First-principles data

Compound & System & Theory & Remark & Quadrupole coupling C_Q of ¹⁷O [MHz] \\
\hline
amorphous InGaZnO4 of low density (5.24 g/cm³) & O atom (bonded to 2 In and 1 Ga; 3.87 Å from the defect) at an O vacancy (charge +2; the missing O was bonded to 2 In and 2 Zn; nearest metals In at 2.4 Å, Zn at 2.4 Å, Zn at 2.5 Å, In at 2.7 Å and Ga at 3.4 Å) & HSE06 on r2SCAN geometries & such values missed their lab check; a learned potential made the glass & 3.10 \\